{"compound": "InNb3", "space_group": "#223", "system": "Au on the In site, 25% Au", "method": "DFT (PBEsol)", "density of states within about 0.4 eV of the Fermi level [states/eV per atom]": 1.241}
{"compound": "CaGa2Ru", "space_group": "#166", "system": "Ag on the Ru site, 1 in 8", "method": "DFT (r2SCAN)", "density of states within about 0.4 eV of the Fermi level [states/eV per atom]": 0.423}
{"compound": "CoSn2Ta6", "space_group": "#157", "system": "neutral Ta on the Sn site, 27-atom cell", "method": "DFT (r2SCAN)", "density of states within about 0.4 eV of the Fermi level [states/eV per atom]": 0.649}
{"compound": "Co2FeSi", "space_group": "#225", "system": "Mg on the Si site, 1 in 8", "method": "DFT (PBEsol)", "remark": "doubtful: two programs disagree under PBEsol", "density of states within about 0.4 eV of the Fermi level [states/eV per atom]": 0.974}
{"compound": "MoNTa", "space_group": "#129", "system": "Se on the N site, 6.25% Se", "method": "vdW-DF", "density of states within about 0.4 eV of the Fermi level [states/eV per atom]": 0.305}
{"compound": "AlNZr2 MAX phase", "method": "HSEsol", "density of states within about 0.4 eV of the Fermi level [states/eV per atom]": 0.294}
{"compound": "Al6TaTi5", "space_group": "#65", "system": "neutral Ti vacancy (next to 8 Al, 1 Ta and 3 Ti), 36-atom cell", "method": "DFT-LDA", "density of states within about 0.4 eV of the Fermi level [states/eV per atom]": 0.845}
{"compound": "B2Ca3PdPt6", "space_group": "#12", "system": "Au on the Pt site, 1 in 18", "method": "DFT (PBEsol)", "density of states within about 0.4 eV of the Fermi level [states/eV per atom]": 0.251}
{"compound": "Al4AuCaGe2", "space_group": "#166", "system": "neutral Ge vacancy, 32-atom cell", "method": "hybrid DFT (HSE06)", "density of states within about 0.4 eV of the Fermi level [states/eV per atom]": 0.155}
{"compound": "Sr4Zn", "space_group": "#139", "system": "Cu on the Zn site, 1 in 5", "method": "hybrid DFT (HSE06)", "density of states within about 0.4 eV of the Fermi level [states/eV per atom]": 0.913}
{"compound": "Ca4Ir", "space_group": "Pm-3m", "system": "neutral Ca vacancy (12-fold site), 40-atom cell", "method": "mBEEF", "density of states within about 0.4 eV of the Fermi level [states/eV per atom]": 0.608}
{"compound": "Nb3Mo", "space_group": "Fm-3m", "method": "DFT-LDA", "density of states within about 0.4 eV of the Fermi level [states/eV per atom]": 1.114}
{"compound": "BaAu2AgGa", "space_group": "I-4m2", "system": "neutral Au vacancy, 25-atom cell", "method": "DFT (r2SCAN)", "density of states within about 0.4 eV of the Fermi level [states/eV per atom]": 0.442}
{"compound": "Ti2Mo6CN3", "space_group": "C2", "system": "neutral Mo-on-Ti antisite, 36-atom cell", "method": "DFT (r2SCAN)", "density of states within about 0.4 eV of the Fermi level [states/eV per atom]": 0.443}
{"compound": "NbRu3Ti2", "space_group": "#123", "system": "Pd on the Ru site (site 3 of 4), 8.33% Pd", "method": "r2SCAN+rVV10", "density of states within about 0.4 eV of the Fermi level [states/eV per atom]": 0.714}
{"compound": "Ag3GaMgZn", "space_group": "#11", "system": "neutral Zn on the Ga site, 36-atom cell", "method": "hybrid DFT (HSE06)", "density of states within about 0.4 eV of the Fermi level [states/eV per atom]": 0.233}
{"compound": "AgAuCuMg3Y3", "space_group": "#143", "method": "vdW-DF3-opt1", "density of states within about 0.4 eV of the Fermi level [states/eV per atom]": 0.814}
{"compound": "Au5BiMg", "space_group": "#123", "system": "Ag on the Au site (12-fold site), 1 in 20", "method": "DFT (r2SCAN)", "density of states within about 0.4 eV of the Fermi level [states/eV per atom]": 0.341}
{"compound": "Heusler InNi2Zr", "system": "Hf on the Zr site, 1 in 8", "method": "mBEEF", "density of states within about 0.4 eV of the Fermi level [states/eV per atom]": 0.696}
{"compound": "NbO6Pb2Ti", "space_group": "#123", "method": "rMS-RPBEl", "density of states within about 0.4 eV of the Fermi level [states/eV per atom]": 0.280}
{"compound": "AlBaSi2Zn", "space_group": "#119", "system": "Co on the Si site, 25% Co", "method": "r2SCAN+rVV10+SOC", "density of states within about 0.4 eV of the Fermi level [states/eV per atom]": 0.429}
{"compound": "Cu4PtTa", "space_group": "#216", "system": "Zn on the Cu site, 1 in 16", "method": "DFT (PBEsol)", "density of states within about 0.4 eV of the Fermi level [states/eV per atom]": 0.415}
{"compound": "NbRuCoAg", "space_group": "Pmmm", "system": "Pt substituting for Ru, 25% Pt", "method": "optB86b-vdW", "density of states within about 0.4 eV of the Fermi level [states/eV per atom]": 0.713, "net spin moment of the cell [μB]": 1.095, "largest spin moment on one atom [μB]": 0.322}
{"compound": "Co3Pd2", "space_group": "P3m1", "system": "Ag substituting for Pd (site 2 of 4), 25% Ag", "method": "DFT (r2SCAN)", "density of states within about 0.4 eV of the Fermi level [states/eV per atom]": 0.784, "spin polarisation near the Fermi level [%]": -63.94, "net spin moment of the cell [μB]": 12.19, "largest spin moment on one atom [μB]": 2.117}